DFT results

[r2SCAN ΔSCF on r2SCAN+rVV10 geometries] bare TiN(100), C atom (in C6H14N; bonded to 3 H and C; one of 4 alike) of the adsorbed product of the step SiH3(NiPr2) → SiH3* + NiPr2*, coverage 0.86 per nm² (remark: not checked against measurements; the product may have lower forms; the hole is probably overscreened in this small cell): EB(C 1s) + Φ(adsorbate-free surface) − EB(C 1s, C bonded to 3 H and C in SiH3(NiPr2) gas) = -2.26 eV, final-state contribution ΔE_final to the C 1s BE shift from C bonded to 3 H and C in gaseous SiH3(NiPr2) (vacuum-referenced by adding the adsorbate-free surface's work function) = -1.80 eV